Calculations on GaAs (F-43m) (relaxed (111)[11-2] shear, constant hydrostatic P = 8 GPa, stress and strain measured from the pressurized state) with RPBE yield a shear component of the Cauchy stress at an imposed shear strain of 21% of 4.40 GPa, a shear component of the Cauchy stress at an imposed shear strain of 24.5% of 4.48 GPa, a shear component of the Cauchy stress at an imposed shear strain of 28% of 4.42 GPa and a shear component of the Cauchy stress at an imposed shear strain of 31.5% of 4.24 GPa.
Calculations on a N vacancy (VN) in β-Si3N4 (P6_3/m) (on N bonded to 3 Si at 1.74 Å on average, magnetization 1 μB per cell at charge -2 and 0 μB per cell at charge -3) with HISS + one-dimensional multiphonon theory with HSE06 coupling (remark: a lower electronic state was found; the repulsion is overstated; such values missed their lab check badly, and real capture can be far faster) yield an electron trapping cross-section at 300 K, direct multiphonon mechanism, trap charge -2 before capture of 2e-21 cm².
Calculations on Cr_Al at the 180° (21-30) domain wall in wurtzite AlN (IDB* domain wall, kink-to-kink distance 2½ cells, step carried by the kinks already present, charge state q = 0, planar defect density of 1 per 82 Å² of wall) with r²SCAN+rVV10 (remark: not checked against measurements) yield an easier-direction activation barrier for a domain-wall step across the defect of 0.830 eV, an energy barrier for the domain wall to step through the defect in the harder direction of 0.838 eV, an overall migration barrier of the domain wall past the defect in the easier direction of 1.254 eV, an overall DW propagation barrier across the defect site (harder direction) of 1.298 eV and an energy barrier for moving the defect-free domain wall over the same wall area of 1.025 eV.
With r2SCAN, we obtain for wurtzite GaN with Mg on 12.5% of the cation sites and Ge on 12.5% of the cation sites (stress-free, one quasi-random Ga36Mg6Ge6N48 cell, single domain) (remark: not checked against measurements) a piezoelectric constant e33 of 0.79 C/m², a piezoelectric constant e31 of -0.41 C/m², a piezoelectric constant e15 of -0.28 C/m² and an e31,f of -0.61 C/m².